crystal & space group & functional & electron effective mass m* (in-plane) [m0] & electron effective mass m$_n$* (density of states) [m0] & effective conduction band density of states (300 K) [cm⁻³] & spacing of the two lowest CBs [eV] & hole effective mass [m0] & in-plane hole effective mass m*$_h$,∥ [m0] \\
\hline
LiBeBr3 & P21/m & r2SCAN+rVV10 & 0.40 & 0.66 & 1.3e+19 & 0.01 & 1.5 & 1.0 \\
RhAsS$_4$ & C2/m, No. 12 & r2SCAN+rVV10 & 0.40 & 0.78 & 1.7e+19 & 1.21 & 1.4 & 1.3 \\
C$_{10}$H$_{10}$AgBF$_4$N$_4$S & P2$_1$2$_1$2, No. 18 & r2SCAN+rVV10 & 4.2 & 11 & 9.4e+20 & 0.00 & 13 & 11 \\
CaPb2O2Cl2 & C2/m & r2SCAN+rVV10 & 0.43 & 0.87 & 2e+19 & 0.43 & 3.8 & 8.8 \\